{"compound": "FeCrB", "space_group": "Ima2, No. 46", "method": "DFT (r2SCAN)", "EFG tensor eigenvalue V_zz for B [×10²¹ V/m²]": 0.92, "B quadrupolar asymmetry parameter η_Q": 0.15, "magnitude of e²qQ/h at the B site [MHz]": 0.901, "highest-frequency B NQR line [MHz]": 0.452}
{"compound": "RbCrUO6(OH)·H2O", "space_group": "P2_1/c, No. 14", "method": "DFT (r2SCAN)", "EFG tensor eigenvalue V_zz for Rb [×10²¹ V/m²]": -4.40, "Rb quadrupolar asymmetry parameter η_Q": 0.48, "magnitude of e²qQ/h at the Rb site [MHz]": 14.2, "highest-frequency Rb NQR line [MHz]": 7.37, "EFG tensor eigenvalue V_zz for Cr [×10²¹ V/m²]": -1.38, "Cr quadrupolar asymmetry parameter η_Q": 0.89}
{"compound": "AlGaNi2Fe2Mn2", "space_group": "P-4m2, No. 115", "method": "DFT (r2SCAN)", "EFG tensor eigenvalue V_zz for Ga [×10²¹ V/m²]": 0.76, "Ga quadrupolar asymmetry parameter η_Q": 0.58, "magnitude of e²qQ/h at the Ga site [MHz]": 3.15, "highest-frequency Ga NQR line [MHz]": 1.66, "EFG tensor eigenvalue V_zz for Al [×10²¹ V/m²]": 0.11, "Al quadrupolar asymmetry parameter η_Q": 0.69}
{"compound": "ZnPdBaGe2", "space_group": "I-4m2, No. 119", "method": "DFT (r2SCAN)", "EFG tensor eigenvalue V_zz for Ba [×10²¹ V/m²]": 0.92, "Ba quadrupolar asymmetry parameter η_Q": 0.00, "magnitude of e²qQ/h at the Ba site [MHz]": 5.23, "highest-frequency Ba NQR line [MHz]": 2.61, "EFG tensor eigenvalue V_zz for Pd [×10²¹ V/m²]": 0.64, "Pd quadrupolar asymmetry parameter η_Q": 0.00}
{"compound": "GaIrY2", "space_group": "P4/mmm, No. 123", "method": "DFT (r2SCAN)", "EFG tensor eigenvalue V_zz for Y [×10²¹ V/m²]": 5.05, "Y quadrupolar asymmetry parameter η_Q": 0.69, "EFG tensor eigenvalue V_zz for Ga [×10²¹ V/m²]": -1.81, "Ga quadrupolar asymmetry parameter η_Q": 0.00, "magnitude of e²qQ/h at the Ga site [MHz]": 7.46, "highest-frequency Ga NQR line [MHz]": 3.73}
{"compound": "Bi2AuPd3Sb6", "space_group": "R-3, No. 148", "method": "DFT (r2SCAN)", "EFG tensor eigenvalue V_zz for Pd [×10²¹ V/m²]": -1.59, "Pd quadrupolar asymmetry parameter η_Q": 0.22, "magnitude of e²qQ/h at the Pd site [MHz]": 25.4, "highest-frequency Pd NQR line [MHz]": 7.55, "EFG tensor eigenvalue V_zz for Bi [×10²¹ V/m²]": 2.85, "Bi quadrupolar asymmetry parameter η_Q": 0.00}
{"compound": "Ga2Pd8P", "space_group": "C2/m, No. 12", "method": "DFT (r2SCAN)", "EFG tensor eigenvalue V_zz for Ga [×10²¹ V/m²]": 4.38, "Ga quadrupolar asymmetry parameter η_Q": 0.13, "magnitude of e²qQ/h at the Ga site [MHz]": 18.1, "highest-frequency Ga NQR line [MHz]": 9.09, "EFG tensor eigenvalue V_zz for P [×10²¹ V/m²]": -2.30, "P quadrupolar asymmetry parameter η_Q": 0.90}
{"compound": "Hf3TiZn4", "space_group": "P4/mmm", "method": "DFT (r2SCAN)", "EFG tensor eigenvalue V_zz for Ti [×10²¹ V/m²]": -0.53, "Ti quadrupolar asymmetry parameter η_Q": 0.78, "magnitude of e²qQ/h at the Ti site [MHz]": 3.17, "highest-frequency Ti NQR line [MHz]": 0.635}
{"compound": "Ag2ScY3", "space_group": "P4/mmm, No. 123", "method": "DFT (r2SCAN)", "EFG tensor eigenvalue V_zz for Sc [×10²¹ V/m²]": -0.25, "Sc quadrupolar asymmetry parameter η_Q": 0.00, "magnitude of e²qQ/h at the Sc site [MHz]": 1.32, "highest-frequency Sc NQR line [MHz]": 0.284, "EFG tensor eigenvalue V_zz for Ag [×10²¹ V/m²]": -1.89, "Ag quadrupolar asymmetry parameter η_Q": 0.00}
{"compound": "ZnSc6P2S3", "space_group": "C2/m, No. 12", "method": "DFT (r2SCAN)", "EFG tensor eigenvalue V_zz for Zn [×10²¹ V/m²]": -5.50, "Zn quadrupolar asymmetry parameter η_Q": 0.04, "magnitude of e²qQ/h at the Zn site [MHz]": 16.2, "highest-frequency Zn NQR line [MHz]": 4.87, "EFG tensor eigenvalue V_zz for P [×10²¹ V/m²]": 0.39, "P quadrupolar asymmetry parameter η_Q": 0.82}
{"compound": "C8H4F3N", "space_group": "P2_1/c, No. 14", "method": "r2SCAN+rVV10", "EFG tensor eigenvalue V_zz for N [×10²¹ V/m²]": -8.05, "N quadrupolar asymmetry parameter η_Q": 0.08, "magnitude of e²qQ/h at the N site [MHz]": 3.98, "highest-frequency N NQR line [MHz]": 3.06}
{"compound": "Mg2PtCu3", "space_group": "R-3m", "method": "DFT (r2SCAN)", "EFG tensor eigenvalue V_zz for Mg [×10²¹ V/m²]": 1.24, "Mg quadrupolar asymmetry parameter η_Q": 0.00, "magnitude of e²qQ/h at the Mg site [MHz]": 5.97, "highest-frequency Mg NQR line [MHz]": 1.79, "EFG tensor eigenvalue V_zz for Cu [×10²¹ V/m²]": -8.19, "Cu quadrupolar asymmetry parameter η_Q": 0.24}
{"compound": "CuHoAs2", "space_group": "P4/nmm, No. 129", "method": "DFT (r2SCAN)", "EFG tensor eigenvalue V_zz for Cu [×10²¹ V/m²]": 0.98, "Cu quadrupolar asymmetry parameter η_Q": 0.00, "magnitude of e²qQ/h at the Cu site [MHz]": 5.21, "highest-frequency Cu NQR line [MHz]": 2.60}
{"compound": "Ga3CsS5", "space_group": "P2_1/c, No. 14", "method": "r2SCAN+rVV10", "EFG tensor eigenvalue V_zz for Cs [×10²¹ V/m²]": 4.65, "Cs quadrupolar asymmetry parameter η_Q": 0.72, "magnitude of e²qQ/h at the Cs site [MHz]": 0.386, "highest-frequency Cs NQR line [MHz]": 0.078}
{"compound": "Mg5ZnGa", "space_group": "P4/mmm", "method": "DFT (r2SCAN)", "EFG tensor eigenvalue V_zz for Zn [×10²¹ V/m²]": 2.30, "Zn quadrupolar asymmetry parameter η_Q": 0.00, "magnitude of e²qQ/h at the Zn site [MHz]": 6.79, "highest-frequency Zn NQR line [MHz]": 2.04, "EFG tensor eigenvalue V_zz for Ga [×10²¹ V/m²]": 3.43, "Ga quadrupolar asymmetry parameter η_Q": 0.00}
{"compound": "ScCs3O3", "space_group": "P2_1/c, No. 14", "method": "r2SCAN+rVV10", "EFG tensor eigenvalue V_zz for Sc [×10²¹ V/m²]": 6.32, "Sc quadrupolar asymmetry parameter η_Q": 0.21, "magnitude of e²qQ/h at the Sc site [MHz]": 33.6, "highest-frequency Sc NQR line [MHz]": 7.17}